Simulation summary

Within r²SCAN+rVV10, Tl2Mn2InSe6 in C2/m is found to have a Tl 6s orbital occupancy per atom of 1.8, a thallium 6s band centre (filled states only, Fermi level at zero) of -5.02 eV, a Tl 6p orbital occupancy per atom of 1.1, a Mn 3d orbital occupancy per atom of 5.3, a manganese 3d band centre (filled states only, Fermi level at zero) of -3.55 eV and an In 5s orbital occupancy per atom of 1.0.

Ti<sub>4</sub>Nb<sub>3</sub> in I4/mmm, No. 139 was studied in DFT (r2SCAN), where its mean Bader charge on titanium atoms equals 0.55 e and its mean Bader charge on niobium atoms equals -0.73 e.

Within DFT (r2SCAN), NiSi<sub>64</sub> in R-3m, No. 166 is found to have a Bader volume averaged over Ni sites of 13.8 Å^3 and a Bader volume averaged over Si sites of 20.0 Å^3.

Within r²SCAN+rVV10, KHC<sub>2</sub>O<sub>4</sub> in P2<sub>1</sub>/c, No. 14 is found to have a Bader volume averaged over K sites of 19.5 Å^3, a Bader volume averaged over H sites of 1.3 Å^3, a Bader volume averaged over C sites of 4.9 Å^3 and a Bader volume averaged over O sites of 16.4 Å^3.

Within r²SCAN+rVV10, La<sub>4</sub>PTe<sub>2</sub>Se in P2/m, No. 10 (remark: metallic, and in good metals electrons carry most of the heat) is found to have a Pugh's ductility index (B/G) of 1.85, a compressional wave velocity of 4.30 km s⁻¹, a speed of sound (transverse waves) of 2.41 km s⁻¹, a Debye velocity of 2.68 km s⁻¹, a θ<sub>Debye</sub> of 255 K and a minimum lattice thermal conductivity of 0.52 W/m·K.

C<sub>16</sub>H<sub>12</sub>N<sub>2</sub>S in P-1, No. 2 was studied in r²SCAN+rVV10, where its formation energy relative to the convex hull equals 233 meV/atom, its cohesive energy of the solid equals 5.23 eV/atom and its density equals 1.41 g/cm3.

YPtAl4Ge2 in R-3m was studied in DFT (r2SCAN), where its volume-normalized absorption cross section of a small nanosphere in water (400–700 nm) equals 12 μm²/μm³ and its volume-normalized absorption cross section of a small nanosphere in water (700–1350 nm) equals 5.1 μm²/μm³.

Within DFT (r2SCAN), ScMgInAl in Pmmm, No. 47 is found to have a bulk modulus B<sub>0</sub> of 70 GPa.